First-principles data

With DLPNO-CCSD(T)/CBS//B3LYP-D4 plus ωB97M-V/SMD solvation, we obtain for Si–H oxidation in Si(SiH<sub>3</sub>)(OH)<sub>2</sub>–H (Si model cluster) by ClO⁻(aq) (multistep oxidation in 1 M etchant with 3 extra explicit solvent waters) (remark: this method missed its lab check; the change with temperature is unreliable; only the oxidant's O transfer was searched, and its Cl transfer may be much faster) a common logarithm of the transition-state theory (TST) rate per bond per second in 1 molar etchant at 80 °C of 1.8.
Calculations on dissolved Sn in ZrSi2 (Cmcm) (rich limits set by the pure elements or spontaneous vacancies, ignoring other compounds) with PBEsol on r2SCAN geometries (remark: not checked against measurements) yield a Q<sub>int</sub> (equilibrium, Zr-rich, from the most stable site) of 6.23 eV and a Q<sub>int</sub> (equilibrium, Si-rich, from the most stable site) of 5.09 eV.
With RPBE-D3//r2SCAN+rVV10, we obtain for MoO<sub>2</sub>Cl<sub>2</sub> adsorbate on fluorinated hexagonal La<sub>2</sub>O<sub>3</sub>(0001), σ(F) = 15.0 nm⁻² (associative (non-dissociative) adsorption at 0.83 nm⁻²) (remark: not checked against measurements; one of several forms of this termination; the surface is metastable, as it has a lower form) an adsorbate binding energy E<sub>b</sub> (more negative = stronger binding) of -0.69 eV.
With r2SCAN ΔSCF on r2SCAN+rVV10 geometries, we obtain for a C atom (bonded to N and 2 C, and to Pt of the surface) of intact adsorbed aniline on clean Pt(111) (adsorption density 0.94 nm⁻²) (remark: not checked against measurements) a core-level C 1s binding-energy shift (relative to C bonded to N and 2 C in gaseous aniline, after adding the adsorbate-free surface's work function) of -0.01 eV, an initial-state part of the C 1s shift (relative to C bonded to N and 2 C in gaseous aniline, after adding the adsorbate-free surface's work function) of 3.22 eV and a final-state (screening) part of the C 1s shift (relative to C bonded to N and 2 C in gaseous aniline, after adding the adsorbate-free surface's work function) of -3.23 eV.
Calculations on a Ga atom (neighbours O at 1.82, 1.85 and 1.86 Å; H at 1.56 Å; nearest metal Ga at 3.02 Å; 1.56 Å from the defect) at an O vacancy holding one H (charge +1; as H on metal; the missing O was bonded to 2 In and 2 Ga; nearest metals Ga at 1.9 Å, In at 2.3 Å, Ga at 2.4 Å, In at 2.5 Å and Ga at 3.4 Å) in amorphous In-Ga mixed oxide with a molar In-to-Ga ratio of 3:1 with r2SCAN (remark: such values missed their lab check; a learned potential made the glass; the structure isn't a minimum in HSE06; includes a lasting rearrangement of the glass) yield a ⁷¹Ga quadrupole coupling constant (C_Q) of 17.4 MHz and a quadrupolar asymmetry of 0.80.
Calculations on Ga diffusion along the coincident-site Cu(111)/TaN(0001) heterointerface (N-terminated, WC-type TaN) (4:3 heterointerface supercell, azimuthal angle 30°, misfit strain of -0.6% and -0.6% accommodated in TaN) with r2SCAN (remark: this method missed its lab check; an idealized interface) yield an Arrhenius activation energy for diffusion along [-101], including any point-defect formation term of 0.97 eV, an Arrhenius activation energy for diffusion along [1-21], including any point-defect formation term of 0.97 eV, an activation energy in the easiest direction minus the bulk value of -0.90 eV and a minimum Q<sub>gb</sub> plus segregation energy, relative to lattice diffusion of -0.95 eV.
Calculations on a Ga atom (bonded to 5 O; to 4 O without the defect; 3.46 Å from the defect) at an O vacancy (charge +2; the missing O was bonded to 1 In and 2 Ga; nearest metals In at 1.8 Å, Ga at 2.2 Å, Ga at 2.5 Å, In at 3.2 Å and Ga at 3.5 Å) in amorphous In-Ga-Zn-O (In:Ga:Zn = 1:4:1) with r2SCAN (remark: such values missed their lab check; a learned potential made the glass; includes a lasting rearrangement of the glass) yield a ⁷¹Ga quadrupole coupling constant (C_Q) of 21.9 MHz and a quadrupolar asymmetry of 0.54.
Calculations on the band of the rock of CH3 bonded to N (the 2nd highest in wavenumber of 4 such; one mode per cell) at the reacting site before the step NMe2* → MeN=CH2* + H* (earlier: NMe2 is adsorbed alone) on clean Mo(110) (cell area 1.1 nm²) with rev-vdW-DF2 (remark: not checked against measurements) yield a per-cell infrared absorption intensity for light polarized normal to the surface of 0.0 km/mol.